Computed values

Within PET-OMat-S (machine-learned potential), Cu4GePbS4Se2 (space group Cm, monoclinic) is found to have a formation enthalpy of -0.3 eV atom⁻¹.
InSe3Sn (space group P-31m, trigonal) was studied in r2SCAN+rVV10, where its formation enthalpy equals -0.5 eV atom⁻¹.
Within DFT-r2SCAN, Ag6GeO8S (space group I41/amd, tetragonal) is found to have a formation enthalpy of -0.9 eV atom⁻¹.
K5AuI4 (space group I4/mmm) was studied in DFT-PBEsol, where its formation enthalpy equals -1.3 eV atom⁻¹.
Within DFT-PBEsol, Al2LaPt3 (space group Cmcm, orthorhombic) is found to have a formation enthalpy of -1.0 eV atom⁻¹.
Within PET-MAD-S 1.6 (machine-learned potential), BeMg3Po4 (space group P-43m, cubic) is found to have a formation enthalpy of -0.6 eV atom⁻¹.
Zr4Ru3Rh (space group Amm2) was studied in RPA@r2SCAN, where its formation enthalpy equals -0.6 eV atom⁻¹.
Within PET-OMat-S+D3(BJ) (machine-learned potential), I2La2Sn (space group P-3m1, trigonal) is found to have a formation enthalpy of -1.4 eV atom⁻¹.